Computed values

ReIr5 in Cmmm, +3% biaxial strain in the (001) plane by DFT-HSE06 -> lowest optical phonon at the zone centre (negative if imaginary) 11.25 cm⁻¹
Cd2Hg3Zn3S8 in P3m1 by DFT-PBEsol (remark: doubtful: the gap is so narrow that the bands may be inverted) -> hole mass (harmonic mean over directions) 0.204 m_e
CdIn2GeAs4 in I-42m by DFT-PBEsol -> volume 27 Å³/atom
Mg2CdZnO4 in R3m, +2% uniaxial strain along [0001] by DFT-PBEsol -> mean transverse strain -0.506 %
Rh2O3(II)-type In2O3, +3% biaxial strain in the (001) plane by DFT-PBEsol -> energy relative to the unstrained cell 18.71 meV/atom, mean in-plane stress, positive in tension 7.829 GPa
NaBaOH in P4/nmm by SevenNet-l3i5 (machine-learned potential) -> lowest optical phonon at the zone centre (negative if imaginary) -217.8 cm⁻¹
L12 PtNi3, +2% biaxial strain in the (110) plane by DFT-HSE06 (remark: doubtful: the cells may be in different spin or electronic states, so their differences needn't come from the stated change) -> volume 13 Å³/atom
HfSeTe in P3m1, +1% biaxial strain in the (0001) plane by rVV10 -> lowest optical phonon at the zone centre (negative if imaginary) 76.53 cm⁻¹
TiSiO4 in I-4, +1% biaxial strain in the (001) plane by DFT-HSE06 -> theoretical band gap 5.8 eV
YSeF in P63/mmc by DFT-HSE06 -> theoretical band gap 2.7 eV
TaTi3Mo4 in Pmmm by PET-OMat-S (machine-learned potential) -> formation energy -0.1 eV/atom
Fr2CsK3I6 in C2/m by r2SCAN+D4+SOC (remark: doubtful: it includes the strain energy of another functional's geometry) -> formation energy -1.9 eV/atom
SnSeTe in P63mc by DFT-r2SCAN (remark: doubtful: it includes the strain energy of another functional's geometry) -> formation energy -0.2 eV/atom
MgNaAgSnS4 in I-4, +0.8% uniaxial strain along [001] by DD-RSH-CAM -> theoretical band gap 3.3 eV
YScSe2 in R-3m by PBEsol+SOC -> density of states within about 0.2 eV of the Fermi level 0.554 states/eV per atom, mean Fermi velocity 6.250 10⁵ m/s
Zn3CdBi2P2N8 in P1, on the lattice of Zn3CdIn2P2N8 by DFT-PBEsol -> lowest optical phonon at the zone centre (negative if imaginary) 46.47 cm⁻¹